Simulation summary

r²SCAN gives Y2Ni [Pnma] a density of 5.54 g/cm³, an energy above competing phases of 25 meV/atom, a cohesive energy of 4.53 eV/atom and a states at Fermi level of 1.07 per eV per atom.
r²SCAN gives LuPt$_2$Si$_2$ [I4/mmm] a density of 12.34 g/cm³, an energy above competing phases of 62 meV/atom, a cohesive energy of 6.02 eV/atom and a states at Fermi level of 0.52 per eV per atom.
r2SCAN+rVV10 gives HgSH [P2$_1$/c] a density of 6.57 g/cm³, an energy above competing phases of 40 meV/atom and a cohesive energy of 2.18 eV/atom.
r2SCAN+rVV10 gives Ag4Au3Ga [I4/mmm] a density of 13.44 g/cm³, an energy above competing phases of 36 meV/atom, a cohesive energy of 3.46 eV/atom and a states at Fermi level of 0.23 per eV per atom.